{"formula": "4H-SiC", "sg": "P63mc", "case": "vacancy of C next to a vacancy of Si, 4H polytype, charge +1, spin 3/2, on the hexagonal site of C and the hexagonal site of Si, about C3v symmetry, nucleus: C with 4 Si at 1.88 to 1.89 Å, 2.91 Å from the atom with the most spin, mean of 3 alike", "xc": "r2SCAN on HSE06 geometries", "remark": "a state with opposed spins is lower; not HSE06's ground state; in a test radical the isotropic part was over 25% off the all-electron value", "¹³C Fermi contact term a [MHz]": 6.38, "¹³C anisotropic hyperfine parameter b (A∥ = a + 2b) [MHz]": 1.70}
{"formula": "C", "sg": "Fd-3m", "case": "substitutional aluminum dopant, charge 0, spin 1/2, about C3v symmetry, nucleus: C with 3 C at 1.50 to 1.52 Å and 1 Al at 1.77 Å, 2.92 Å from the atom with the most spin, mean of 3 alike", "xc": "PBEsol on HSE06 geometries", "¹³C Fermi contact term a [MHz]": 1.14, "¹³C anisotropic hyperfine parameter b (A∥ = a + 2b) [MHz]": 3.94, "net spin within the atom's Voronoi cell [electrons]": 0.029}